Calculated properties

Crystal & Space group & Case & Method & Remark & Result \\
\hline
AlEt3 adsorbed on bare bixbyite In2O3(111) & - & coverage 0.56 per nm², intact & rev-vdW-DF2//r2SCAN+rVV10 & not checked against measurements; counts from the monomer, though the vapour can be largely dimers; at best metastable, as a reacted form is lower in r2SCAN+rVV10 & energy of adsorption, negative when adsorption is favorable -2.07 eV \\
monoclinic HfO$_{2}$ & P2$_{1}$/c & $\mathrm{Sc_{Hf}}$–$\mathrm{Li_{i}}$, charge +1, spin 1/2, about C1 symmetry, nucleus: Hf with 7 O at 2.03 to 2.27 Å, 2.27 Å from the atom with the most spin & r2SCAN on HSE06 geometries & the isotropic part lacks core polarization & Hf-177 isotropic HFCC -11.1 MHz; ¹⁷⁷Hf dipolar HFC A$_{dip}$ (A∥ = A$_{iso}$ + 2A_dip) -0.32 MHz \\
regular near-interface Si–Si bond in SiO$_{2}$/Si(001) model 3 & - & 1.6 Å into the Si from interface 1, total charge 0, reaction: Si-Si + H2S → Si-SH + H-Si & HISS & one path at one site in one model; an end point may not be fully relaxed; the products have a lower arrangement; not checked against measurements & energy of the reaction-path end point relative to the neutral site and H$_{2}$S at infinite separation 2.06 eV \\
the gas-phase protolysis MoOCl3F + HF → MoOCl2F2 + HCl & - & - & ωB97X-D3(BJ) & - & entropy of activation at 298 K and 1 bar (singlet pathway, from separated reactants) -148.1 J/(mol K); zero-point vibrational energy contribution to the enthalpy of activation from separated reactants along the singlet path -2.1 kJ mol⁻¹ \\
α-cristobalite SiO2(101) with 4.9 single silanols per nm² & - & reaction O-Ti(C5Me5)(OMe)2* + H2O → O-Ti(C5Me5)(OH)(OMe)* + MeOH (co-reactant's ligand exchange; following O-H* + Ti(C5Me5)(OMe)3 → O-Ti(C5Me5)(OMe)2* + MeOH; the grafted Ti is bonded to one O of the surface), 1.63 nm² cell & r2SCAN+rVV10 & not checked against measurements & energy change on reactant adsorption (adsorbed minus separated) -0.76 eV; overall reaction energy ΔE (isolated reactants → isolated products) 0.17 eV; reaction energy at the best site found, after byproduct desorption and relative to the separated reactants -0.03 eV; energy of the adsorbed products relative to the separated reactants, prior to desorption -0.12 eV; desorption energy of the gaseous byproduct 0.29 eV \\
β-Si$_{3}$N$_{4}$(0001) with 6.0 NH$_{2}$/nm² and 6.0 NH/nm² & - & loss peak (mostly the C-H stretch of CH2 bonded to C and N) in the infrared difference spectrum (after less before, reacting groups only, field normal to the surface, 20 cm-1 line width) of the step N-Hf(NH2)(NEtMe)2* + NH3 → N-Hf(NH2)2(NEtMe)* + HNEtMe (earlier: Hf(NEtMe)4 binds at N-H and loses NEtMe as HNEtMe, then NH3 replaces the grafted group's NEtMe with NH2, releasing HNEtMe), 1.5 nm² cell & r2SCAN+rVV10 & such values missed their lab check in r2SCAN+rVV10; the product may have lower forms & ω$_{harm}$ 3019 1/cm \\
aqueous half-reaction [Cu(H$_{3}$SiO$_{4}$)$_{2}$(H$_{2}$O)$_{4}$] + e⁻ ⇌ [Cu(H$_{3}$SiO$_{4}$)$_{2}$]⁻ + 4 H$_{2}$O & - & ligand, in any protonation state: silicate & PBE0-D3(BJ)/SMD//B3LYP-D4 with no outer waters and a literature proton hydration energy & the same calculation in ωB97M-V/SMD missed its lab check; the method's mean absolute error on like measurements is 0.38 V & standard electrode potential vs SHE 0.49 V \\
the reaction N2H4* → NH2NH* + H* on Mo(110) precovered with 6.2 I per nm² & - & 1.12 nm² cell & optB88-vdW//rev-vdW-DF2 & the same calculation in rev-vdW-DF2 missed its lab check on clean surfaces' barriers; any barrier to entering the layer is left out & E$_{TS}$ − E(gas-phase reactant) -0.31 eV \\
InAl$_{3}$As$_{4}$ & P$\bar{4}$3m & $\mathrm{Be_{Al}}$ defect, an ordered alloy & DD-RSH-CAM & this method missed its lab check & most positive thermodynamically stable charge state 0.00 e; lower end of the stable charge-state range -1 e \\
α-AlF3(11-20) & - & reaction Al(NH3)2* + 3 F* → Al vacancy + AlF3(NH3)2(g) at a top Al atom (originally bonded to 5 F), 1.39 nm² cell & rev-vdW-DF2//r2SCAN+rVV10 & not checked against measurements; a state may be metastable & desorption energy of the etching product 4.31 eV \\
amorphous indium gallium zinc oxide with an atomic ratio of In:Ga:Zn = 2:1:3 & - & Zn atom (bonded to 4 O at 1.85 to 2.06 Å), defect-free, quenched sample 6 & LAK on r2SCAN geometries & such values missed their lab check; a learned potential made the glass & nuclear quadrupole coupling constant C_Q of ⁶⁷Zn -28.9 MHz \\
amorphous indium gallium zinc oxide with an atomic ratio of In:Ga:Zn = 4:1:1 & - & Zn atom (bonded to 3 O; to 4 O without the defect; 1.69 Å from the defect) at an O vacancy (charge 0; the missing O was bonded to 2 In, 1 Ga and 1 Zn; nearest metals Zn at 1.7 Å, Ga at 1.7 Å, In at 2.4 Å, In at 2.4 Å and Ga at 3.3 Å) & r²SCAN & not checked against measurements; a learned potential made the glass; with the core hole its sign may differ & initial-state Zn 1s binding energy relative to the average for zinc in the defect-free film 1.08 eV; Zn 1s binding energy shift in the initial-state approximation, relative to the same atom without the defect 0.57 eV \\